Computed values

[DFT (PBE)] (0 0 1) B1 PbS surface, 11.8 Å film: surface energy = 0.15 J/m²
[PBEsol+D3(BJ)] ZnSiN2 (R3m), (11-20) surface, 4.6 Å film (remark: doubtful: it includes the strain energy of another functional's geometry): surface energy = 2.11 J/m²
[PET-OMat-S (machine-learned potential)] MoGeSi (P21/m), (010) surface, 6.8 Å film: surface energy = 1.84 J/m²
[RPBE] MoP (P-6m2), (11-20) surface, 8.0 Å film (remark: doubtful: it includes the strain energy of another functional's geometry): surface energy = 2.23 J/m²
[DFT (PBE)] (0 1 0) TiSi surface (#65), 8.3 Å film (remark: doubtful: it includes the strain energy of another functional's geometry): surface energy = 1.17 J/m²
[r2SCAN+rVV10] (11-20) Ga2NAs surface (#156), 7.1 Å film (remark: doubtful: it includes the strain energy of another functional's geometry): surface energy = 0.27 J/m²
[DFT (PBE)] B2 CoAl (Pm-3m), (110) surface, 16.2 Å film: surface energy = 2.12 J/m²
[PET-OMat-S (machine-learned potential)] (1 1 0) antifluorite PtK2Cl6 surface (#225), 3.4 Å film: surface energy = 0.10 J/m²
[PET-OMat-S (machine-learned potential)] Pb3Se2Te (I4/mmm), (110) surface, 12.5 Å film: surface energy = 0.10 J/m²
[DFT (PBEsol)] low cristobalite (SiO2), (1 0 0)-oriented surface, 10.1 Å film: surface energy = 2.04 J/m²; vs experiment: SiO2 (amorphous): mean surface energy 0.26 J/m² (siloxane (Si-O-Si) surface)
[DFT (PBE)] HgZnSSe (R3m), (11-20) surface, 4.1 Å film: surface energy = 0.17 J/m²
[DFT (PBE)] (1 0 0) ordered Ta0.5Nb0.5As0.5P0.5 surface (#44), 5.0 Å film (remark: doubtful: it includes the strain energy of another functional's geometry): surface energy = 2.43 J/m²
[r2SCAN meta-GGA] (1 1 0) VTiGe4 surface (#22), 6.4 Å film: surface energy = 1.18 J/m²
[vdW-DF-cx] (11-20) SnMgAs2 surface (#160), 4.3 Å film (remark: doubtful: it includes the strain energy of another functional's geometry): surface energy = 0.55 J/m²
[PET-OMat-S (machine-learned potential)] (0 0 1) NiLaBN surface (#129), 22.4 Å film: surface energy = 0.74 J/m²
[EAM (force field)] (11-20) Al3Co3Ti2 surface (#160), 6.9 Å film: surface energy = 1.37 J/m²
[PW91] ramsdellite MnO2 (Pnma), (001) surface, 9.3 Å film (remark: not the ground state; doubtful: it includes the strain energy of another functional's geometry): surface energy = 0.73 J/m²
[SevenNet-l3i5 (machine-learned potential)] (1 0 0) SnTiSr2O6 surface (#127), 11.3 Å film: surface energy = 0.93 J/m²
[DFT (PBE)] (0 1 0) ordered Ge0.5Sn0.5O2 surface (#65), 13.1 Å film (remark: doubtful: it includes the strain energy of another functional's geometry): surface energy = 0.93 J/m²
[non-SCC DFTB (tight binding)] β-Si3N4 (P63/m), (0001) surface, 5.8 Å film: surface energy = 1.60 J/m²; vs experiment: Si3N4 (phase not stated): mean surface energy 1.8 J/m² (clean powder)
[DFT-LDA] (1 0 0) In4K surface (#139), 4.9 Å film (remark: doubtful: it includes the strain energy of another functional's geometry): surface energy = 0.52 J/m²
[r2SCAN meta-GGA] (1 1 0) GaRhLi2 surface (#216), 6.3 Å film (remark: doubtful: it includes the strain energy of another functional's geometry): surface energy = 1.07 J/m²
[DFT (PBE)] Ti2NP (R-3m), (11-20) surface, 4.8 Å film: surface energy = 1.63 J/m²
[PET-OMat-S (machine-learned potential)] (1 1 0) Al2NiCo surface (#123), 6.0 Å film: surface energy = 1.77 J/m²
[PET-MAD-S 1.6 (machine-learned potential)] CsKH2F4 (I422), (100) surface, 8.9 Å film (remark: doubtful: the cells may differ in a second way, such as a distortion that only some of them made, so their differences needn't come from the stated change): surface energy = 0.14 J/m²
[DFT-LDA] Ti4CN3 (P4/mmm), (110) surface, 8.5 Å film (remark: doubtful: it includes the strain energy of another functional's geometry): surface energy = 1.87 J/m²
[MACE-MPA-0 (machine-learned potential)] (11-20) ordered Sc0.5Ga0.5N surface (#166), 6.2 Å film: surface energy = 1.74 J/m²
[DFT (PBEsol)] (0 1 0) Si2GeC surface (#8), 3.4 Å film: surface energy = 0.67 J/m²
[PET-OMat-S (machine-learned potential)] (0 0 1) trirutile Ta2MgO6 surface, 9.2 Å film: surface energy = 1.81 J/m²
[DFT (PBEsol)] (10-10) NiAs-type CrTe surface (#194), 14.0 Å film: surface energy = 0.60 J/m²
[r2SCAN meta-GGA] fcc Ir (Fm-3m), (001) surface, 15.3 Å film: surface energy = 3.09 J/m²
[PET-OMat-S (machine-learned potential)] (0 1 0) Bi3Ba2 surface (#71), 3.9 Å film: surface energy = 0.44 J/m²